We ran PBEsol+DMFT on LaNi2GeN (C2/c) and found that its max. long-lived d moment (PM state) is 0.080 μ_B and its highest instantaneous on-site magnetic moment of the d electrons is 1.057 μ_B.

When Mo2AsP2 (Cm) is calculated with HSE, the formation energy is -0.48 eV/atom.

We ran r²SCAN on a boron-on-arsenic substitution in Cu3AsS4 (P-43m) (1 out of 4) and found that its a-axis lattice constant is 5.192 Å, its mean dopant–neighbour distance over the 4 closest atoms is 1.969 Å and its change in average atomic volume is -3.792 %.

We ran r²SCAN on Mg3CdSe4 (P-43m) and found that its me* is 0.19 mₑ.